Calculated properties

ωB97X-D3(BJ) run on gaseous Ni(tmeda)ClI, tmeda: tetramethylethylenediamine finished: permanent dipole moment = 8.64 D
transition-state theory on r2SCAN+rVV10 run on CH₂-bridged OSG (SiCOH) with CH₂ at 25% of the bridging sites (modeled as Si₃₂C₁₆O₄₈H₃₂), one Kr atom (remark: not checked against measurements; the glass is a bond-switching model; uncertain by an order of magnitude or more; a real film may be far more permeable) finished: log10 permeability in mol/(m s Pa) at 200 °C (dilute-gas limit, median of 5 cells) = -24.0, log10 permeability in mol/(m s Pa) at 400 °C (dilute-gas limit, median of 5 cells) = -21.1
TASK run on interstitial H near the Si(001)/Si₂N₂O interface, 4.5 Å deep in the amorphous Si₂N₂O measured from interface #2, number of bonds: 1 to N for charge +1 e, 2 to Si for charge -1 e (remark: one site in one model; one charge is only metastable; the same calculation in HSE06 missed its lab check) finished: 0/-1 trap level above the silicon valence band edge = -0.64 eV
r2SCAN run on Ru₂Si in Pnma, No. 62, off-center O_Ru, 4c ruthenium site, first neighbor a silicon atom 2.44 Å away (remark: not checked against measurements) finished: E_f − E_f,min for O sites, Ru-rich limit bounded by zero native defect formation energy = 0.86 eV, E_f − E_f,min for O sites, Si-rich limit bounded by zero native defect formation energy = 0.27 eV, formation energy relative to the most stable O site, at the midpoint of the chemical potential range = 0.51 eV